Ga$_2$O$_6$SnZn (R3) by DFT-HSE06 => cell length a 5.137 Å, c-axis lattice parameter 13.76 Å, crystal density 6.647 g/cm³, average nearest-neighbor distance ⟨d$_{NN}$⟩ 1.952 Å, shortest Zn–neighbor distance in the first coordination shell 2.027 Å, maximum first-shell Zn–neighbour separation r$_{max}$ 2.257 Å
potassium thioarsenate (I-42m) by PET-OMAD-S (machine-learned potential) (remark: without LO-TO splitting) => highest Γ-point phonon frequency 402 cm-1
Pd$_2$RuSi$_5$Ti (P3m1) by PET-OMat-S (machine-learned potential) => volume 16.1 Å^3/atom
NiPdSi (P4/nmm) by DFT-PBEsol => elastic stiffness constant C$_{33}$ 367.3 GPa, elastic stiffness constant C$_{44}$ 84.26 GPa, Poisson's ratio from the Hill-averaged bulk and shear moduli 0.335, aggregate compressional wave velocity V$_P$ 6.020 km/s, shear sound speed (polycrystalline) 3.000 km/s, elastic-constant Debye temperature T$_D$ 432.8 K
NaAg2TlSe2 (P-3m1) by DFT-PBEsol => volume 23.4 Å^3/atom
Co3Ni4 (I4/mmm), at 2 GPa by DFT-r2SCAN => total magnetic moment per atom 1.17 μ_B/atom
Ag$_5$Pd$_4$ (C2/m) by DFT-r2SCAN => volume 16.2 Å^3/atom
SSe$_2$Te$_3$Zn$_6$ (Pmm2) by DFT-HSE06 => calculated bandgap energy 2.01 eV